DFT results

ordered Hg<sub>0.125</sub>Cd<sub>0.875</sub>Te (F-43m) was studied in r2SCAN+rVV10, where its ρ<sub>calc</sub> equals 6.02 g/cm³, its E<sub>compound</sub> − E<sub>competing</sub> phases equals 2 meV per atom and its cohesive energy per atom equals 2.35 eV atom⁻¹.
Zr<sub>4</sub>O<sub>7</sub>F (P-43m) was studied in DFT-r2SCAN, where its Fermi velocity (RMS average) equals 1.32 10⁵ m/s, its a-axis plasma frequency equals 1.68 eV, its ħω_p,b equals 1.68 eV and its plasma energy along the c direction equals 1.68 eV.